Calculated properties

Ge3Si in P3m1, -1% uniaxial strain along [0001] by PBE → min. optical phonon freq. at Γ (imag. as negative) 58.56 1/cm